When TiCoCuZn [F$\bar{4}$3m, cubic] is calculated with HSE06, the wavenumber of the lowest-lying optical phonon at the Brillouin zone centre (negative if imaginary) is 175.7 cm⁻¹. We ran r2SCAN+rVV10 on CS$_2$ (carbon disulfide) [P4$_2$/mnm, tetragonal] (at 0.5 GPa) and found that its wavenumber of the lowest-lying optical phonon at the Brillouin zone centre (negative if imaginary) is 66.22 cm⁻¹. When TiTa$_2$Mo [Immm, orthorhombic] is calculated with EAM (force field), the wavenumber of the lowest-lying optical phonon at the Brillouin zone centre (negative if imaginary) is 99.66 cm⁻¹. When Cs$_2$TeCl$_4$I$_2$ [I4/m, tetragonal] is calculated with PBEsol, the wavenumber of the lowest-lying optical phonon at the Brillouin zone centre (negative if imaginary) is 12.47 cm⁻¹, the ⟨ε$_∞$⟩ is 4.372 and the directionally averaged long-wavelength refractive index is 2.091. When Cs$_3$ClBr$_2$ [P$\bar{3}$m1, trigonal] is calculated with LDA, the wavenumber of the lowest-lying optical phonon at the Brillouin zone centre (negative if imaginary) is 47.49 cm⁻¹. When CrIr$_2$Zn [P4/mmm, tetragonal] is calculated with SOGGA, the wavenumber of the lowest-lying optical phonon at the Brillouin zone centre (negative if imaginary) is 104.3 cm⁻¹. We ran vdW-DF3-opt2 on ordered Mg$_{0.5}$Zn$_{0.5}$S [P$\bar{4}$m2, tetragonal] (-0.75% biaxial strain in the (001) plane) and found that its wavenumber of the lowest-lying optical phonon at the Brillouin zone centre (negative if imaginary) is 100.9 cm⁻¹. When Ba$_2$OsCoO$_6$ [Fm$\bar{3}$m, cubic] is calculated with MACE-MPA-0 (machine-learned potential) (remark: not the ground state), the wavenumber of the lowest-lying optical phonon at the Brillouin zone centre (negative if imaginary) is 96.59 cm⁻¹.